Q: What does DFT-r2SCAN give for substitutional Ni on the Si site at the 90° Shockley partial dislocation in Si (space group #227) (Burgers vector 1/6⟨112⟩, line along ⟨110⟩, glide plane (111), core structure: glide set, with the single-period reconstruction, one defect per 15.4 Å of line) (remark: this method missed its lab check; the clean core has a lower form, which was corrected for)?
A: The Eb to the dislocation (Eb > 0 attractive), EF − E_VBM = 0.08 eV is 1.56 eV and the Eb to the dislocation (Eb > 0 attractive), EF − E_VBM = 0.59 eV is 1.51 eV.

Task: estimate the HSE06 on r2SCAN geometries result for Ni interstitial at the Ga-core Lomer dislocation in GaAs (space group #216) (Burgers vector 1/2⟨110⟩, line along ⟨110⟩, glide plane (001), core structure: 5/7 ring, one defect per 16.0 Å of line) (remark: the same calculation in r2SCAN missed its lab check in Si; may be much too strong, as the cell's other dislocations add to the shear; includes the potential of a charged line, which depends on the cell; the crystal between the cell's cores is strongly sheared).
Answer: Eb to the dislocation (Eb > 0 attractive), EF − E_VBM = 0.28 eV 0.70 eV and Eb to the dislocation (Eb > 0 attractive), EF − E_VBM = 0.69 eV 0.61 eV

Q: What does HSE06 on r2SCAN geometries give for W_Si at the C-core 90° Shockley partial in the basal plane of SiC (space group #186) (4H polytype, Burgers vector 1/3⟨1-100⟩, line along ⟨11-20⟩, glide plane (0001), core structure: glide set, with the single-period reconstruction, one defect per 12.3 Å of line) (remark: the same calculation in r2SCAN missed its lab check in Si; the clean core has a lower form, which was corrected for)?
A: The dislocation binding energy with the Fermi level at the middle of the band gap, positive if attractive, defect charge +1 in the bulk and 0 at the dislocation core is 2.46 eV, the binding energy to the dislocation in charge state +2 (positive = attractive) is 1.47 eV, the binding energy to the dislocation in charge state +1 (positive = attractive) is 1.67 eV and the binding energy to the dislocation in charge state 0 (positive = attractive) is 2.59 eV.